According to r²SCAN+rVV10 on r²SCAN geometries, cleavage through a sheet of Sb on Si sites in the (111) plane of Si (space group Fd-3m) (1.95 Sb per nm² or 1 per 4 primitive cells of the plane, neutral cell, cut between atomic planes 2.36 Å apart) (remark: not checked against measurements; may depend on the slab's thickness; less certain, as the guest may lift the face's reconstruction) has a change in relaxed work of separation per Sb atom (bulk-to-surface segregation energy, negative if embrittling) of -1.93 eV, a relative change in relaxed work of separation with respect to the pure crystal of -18.2 % and a Griffith work of fracture after relaxation (both fracture surfaces together) of 2.70 J/m2.